We ran WC on VCo2 in Immm (on the lattice of VPt2) (remark: doubtful) and found that its computed band gap is 0.0 eV.

When Cr5Te6Se2 in #12 is calculated with OFR2, the magnetic moment is 1.1 μB/atom.

We ran r²SCAN on CoNiGe2Si2 in #160 (biaxially strained by +1% in the (0001) plane) and found that its average DOS within approximately ±0.2 eV of the Fermi level is 0.194 states/eV per atom, its strain-induced change in total energy is 2.296 meV/atom and its mean in-plane stress σ∥ (positive = tensile) is 2.638 GPa.

We ran SevenNet-l3i5 (machine-learned potential) on LaFeAl2O6 in #123 (remark: not the ground state) and found that its lowest zone-center optical phonon frequency (negative if imaginary) is -359.7 cm-1.

When RuFe3Cd4 in P4/mmm is calculated with PET-OMat-S (machine-learned potential), the mean atomic volume is 17 A^3/atom.

When Ga5Al3Se5S3 in #156 (-0.75% uniaxial deformation along [1-100]) is calculated with HSE06+D3, the ⟨ε⊥⟩ is 0.191 %.

We ran GGA-PBEsol on Ag2Zn5Al in Pbam (+3% biaxial strain in the (010) plane) and found that its average DOS within approximately ±0.4 eV of the Fermi level is 0.293 states/eV per atom and its mean in-plane stress σ∥ (positive = tensile) is 3.620 GPa.

We ran r²SCAN on Mg3WAu12 in #123 and found that its average DOS within approximately ±0.4 eV of the Fermi level is 0.540 states/eV per atom.